Simulation summary

| Formula | Space group | Method | Formation energy [eV per atom] |
|---|---|---|---|
| MgLaSrSbO₆ | Pc | r2SCAN | -2.87 |
| CaZr₂WO₈ (calcium zirconium tungsten oxide) | I4̄2m | r2SCAN | -3.22 |
| TiScCN | P4/mmm | r2SCAN | -1.48 |
| IrPtZnAl intermetallic | F4̄3m | r2SCAN | -0.73 |
| BaCe4O6 | Cmcm | r2SCAN | -3.26 |
| TcSi₁₅N₃₂ | R3̄ | r2SCAN | -0.53 |
| Mn₅Fe₂Co₁₂ intermetallic | R3 | r2SCAN | -0.12 |
| Er₂ScNi₂ intermetallic | R3̄ | r2SCAN | -0.38 |
| LiHgI₃ (lithium mercury iodide) | I4̄ | r²SCAN+rVV10 | -0.71 |
| Li₂Pt₂Ti₂O₉ (lithium platinum titanium oxide) | P1̄ | r2SCAN | -1.96 |
| NiZnAs (nickel zinc arsenide) | P4/nmm | r2SCAN | -0.24 |
| LiTi2SiO2 | P63/mmc | r2SCAN | -2.08 |
| GeSbTe | Imm2 | r²SCAN+rVV10 | 0.00 |
| TcLi₄₇O₂₃N | Pm | PBE0 | -1.67 |
| Cs2NaLi4SbTe2 | P4/nmm | HSE06+D3 | -1.04 |
| NaTa2N3 | P63/mmc | r2SCAN | -1.07 |
| Na2ZnH2Te | Pnma | r²SCAN+rVV10 | -0.52 |
| Ga₃Mg₈Ag₄TlSe₁₆ | P4̄m2 | HSEsol | -0.94 |
| KBiS₂ (potassium bismuth sulfide) | C2/c | PBEsol | -0.77 |
| Na₂Mo₃S₄ (sodium molybdenum sulfide) | P1̄ | r2SCAN | -1.02 |
| TiNbAl | I4mm | PBEsol | -0.18 |
| Sr₂Ag₅Sn₃ intermetallic | Ibam | r2SCAN | -0.32 |
| Ru₂Si₃ (ruthenium silicide) | Pbcn | r2SCAN | -0.62 |
| Li₂AcPt₃ intermetallic | P6/mmm | r2SCAN | -0.90 |
| Mg₃Ge₂Te₂ | P3̄m1 | r²SCAN+rVV10 | -0.47 |
| Cu₂Mo₄O₁₃ (copper molybdenum oxide) | P2/c | r2SCAN | -1.80 |
| Na₃CoPt₂Sn₃ intermetallic | P6̄2m | r²SCAN+rVV10 | -0.19 |
| Na15W4O20 | P-1 | r²SCAN+U | -2.11 |
| SrB₂O₄ | Pbcn | PBEsol | -2.77 |
| ZnY₃PO₃F₂ | P4/nmm | r2SCAN | -3.34 |
| WReO₆ (tungsten rhenium oxide) | Fm3̄m | r2SCAN | -2.02 |
| Mg2CdTe3 | Cmc21 | r²SCAN+rVV10 | -0.86 |